{"compound": "WMoTe4", "space_group": "P-6m2", "system": "neutral Te_{i} center, 24-atom cell, chemical potentials of the pure elements", "method": "PET-OMat-S (machine-learned potential)", "remark": "doubtful: it includes the strain energy of another functional's geometry", "formation energy E_f [eV]": 5.12}
{"compound": "Si3Ge3N8", "space_group": "C2", "method": "SevenNet-0 (machine-learned potential)", "Hill shear modulus [GPa]": 114.2, "Hill Young's modulus E_H [GPa]": 292.2, "highest phonon frequency at q = 0 for the cell used in the calculation [cm^-1]": 894.8, "mixing energy relative to Si3N4 and Ge3N4 in the I-43d structure [meV/atom]": 4.423, "Hill-averaged Poisson ratio": 0.279, "H_V (empirical estimate) [GPa]": 17.25}
{"compound": "MgZn3Te4", "space_group": "I-42m", "system": "neutral Zn_{i} center, 32-atom cell, chemical potentials of the pure elements", "method": "PBE+D3", "remark": "doubtful: it includes the strain energy of another functional's geometry", "formation energy E_f [eV]": 2.15}
{"compound": "FeCoSn2", "space_group": "P6/mmm", "method": "DFT-LDA", "remark": "doubtful: it includes the strain energy of another functional's geometry", "ΔH_f [eV/atom]": -0.12}
{"compound": "Sc3In2GaN6", "space_group": "C2/m", "method": "r²SCAN", "mean electronic dielectric constant ε_∞": 8.091, "mean long-wavelength refractive index": 2.844}
{"compound": "Mn2V2O7", "space_group": "C2/m", "method": "PBEsol+U", "net magnetization [μB per atom]": 0.91}
{"compound": "Ga7P4Sb3", "space_group": "R3", "method": "GGA-PBEsol", "electron effective mass m* [m₀]": 0.04}
{"compound": "HfTa2NbC4(010) slab", "space_group": "C2/m", "system": "6.3 Å thick", "method": "GGA-PBEsol", "WF [eV]": 4.07}
{"compound": "Co2Ni", "space_group": "P-3m1", "method": "GGA-PBEsol", "remark": "without LO-TO splitting", "highest Γ-point phonon frequency [cm^-1]": 286}
{"compound": "Ni2AsBi(11-20) slab", "space_group": "P-6m2", "system": "7.6 Å thick", "method": "GGA-PBEsol", "density of states within about 0.2 eV of the Fermi energy [states/eV per atom]": 0.635}
{"compound": "Al2GaBNP3", "space_group": "Amm2", "system": "Si_{N} center, 1 of 4 replaced", "method": "MACE-MPA-0 (machine-learned potential)", "substitution energy [eV]": 2.78}
{"compound": "WS2", "system": "isolated sheet", "method": "HSEsol", "IP [eV]": 6.16}
{"compound": "Nb2W2S5Se3", "space_group": "P3m1", "system": "P_{S} center (site 1 of 5), 1 of 15 replaced", "method": "r²SCAN", "density of states within about 0.4 eV of the Fermi energy [states/eV per atom]": 0.355}
{"compound": "CdHgBr4", "space_group": "C2/m", "system": "isolated sheet, 1L nanosheet", "method": "PBE+D3(BJ)", "energy of cleavage [J/m2]": 0.20}
{"compound": "CaF2-type NiSi2(111) slab", "system": "15.7 Å thick", "method": "DFT-LDA", "remark": "doubtful: it includes the strain energy of another functional's geometry", "γ_surf [J/m2]": 1.31}
{"compound": "InAl3N4", "space_group": "P3m1", "method": "r²SCAN", "calculated minimum direct band gap [eV]": 1.839}
{"compound": "Al3NPSb(010) slab", "space_group": "Cm", "system": "7.3 Å thick", "method": "r2SCAN+D3(BJ)", "IP [eV]": 5.20}
{"compound": "TiNi2AuZn2", "space_group": "P4mm", "method": "optB88-vdW", "density of states within about 0.2 eV of the Fermi energy [states/eV per atom]": 0.763}
{"compound": "beta-Si3N4(0001) slab", "system": "7.3 Å thick", "method": "PW91", "E_vac − E_CBM [eV]": 3.91, "experiment": "Si3N4 (amorphous): electron affinity = 2.1 eV"}
{"compound": "RhIrO4", "space_group": "Cmmm", "system": "neutral v_{O} center (next to 2 Ir and 1 Rh), cell size N_atoms = 24", "method": "GGA-PBE", "average outward relaxation of the first-neighbor shell around the defect [Å]": -0.108, "maximum atomic displacement in the host lattice [Å]": 0.168}
{"compound": "TaW(010) slab", "space_group": "Cmmm", "system": "6.9 Å thick", "method": "SevenNet-0 (machine-learned potential)", "γ_surf [J/m2]": 3.06}
{"compound": "WGeSi(100) slab", "space_group": "I4mm", "system": "6.6 Å thick", "method": "GGA-PBE", "density of states within about 0.2 eV of the Fermi energy [states/eV per atom]": 0.766}
{"compound": "InAlSe2", "space_group": "Cm", "method": "r2SCANh", "calculated largest gap near E_F [eV]": 1.991, "calculated HOMO-LUMO gap [eV]": 1.991}
{"compound": "chalcopyrite AgInS2", "space_group": "I-42d", "system": "neutral In-on-Ag antisite, 32-atom cell, from the pure elements", "method": "MACE-MPA-0 (machine-learned potential)", "formation energy E_f [eV]": 0.39}
{"compound": "2H-PbI2", "space_group": "P-3m1", "system": "sheet, 1 layer", "method": "HSE06@PBE", "IP [eV]": 6.79}
{"compound": "MnFe2Co", "space_group": "Imma", "method": "MACE-MPA-0 (machine-learned potential)", "Hill shear modulus [GPa]": 81.88, "Hill Young's modulus E_H [GPa]": 210.2, "highest phonon frequency at q = 0 for the cell used in the calculation [cm^-1]": 277.3, "Hill-averaged Poisson ratio": 0.284, "longitudinal sound velocity v_l (polycrystalline) [km s⁻¹]": 5.803, "polycrystalline transverse sound velocity [km s⁻¹]": 3.189}
{"compound": "chalcopyrite ZnGeP2", "space_group": "I-42d", "system": "neutral v_{P} center, cell size N_atoms = 32", "method": "DFT-LDA", "calculated largest gap near E_F [eV]": 0.656, "calculated HOMO-LUMO gap [eV]": 0.000, "experiment": "undoped ZnGeP2 (I-42d): band gap = 2.2 eV"}
{"compound": "LiPO2H2", "space_group": "C2/m", "method": "HSE06@PBE", "calculated minimum direct band gap [eV]": 6.804}
{"compound": "GaAlN2(11-20) slab", "space_group": "P3m1", "system": "7.9 Å thick", "method": "GGA-PBEsol", "IP [eV]": 5.75}
{"compound": "1T-TiSe2", "space_group": "P-3m1", "method": "optB88-vdW", "density of states within about 0.2 eV of the Fermi energy [states/eV per atom]": 0.306, "mean carrier speed at the Fermi energy [10⁵ m/s]": 3.291}
{"compound": "Zn4SeTe3", "space_group": "P-4m2", "system": "neutral Se vacancy, 32-atom cell, from the pure elements", "method": "GGA-PBEsol", "formation energy E_f [eV]": 3.22}
{"compound": "BaZrP2O8", "space_group": "P-3m1", "system": "Si substituting for P, 1 in 6", "method": "GGA-PBEsol", "total spin magnetic moment of the cell [μB]": 1, "largest single-site spin moment (m_max) [μB]": 0.316}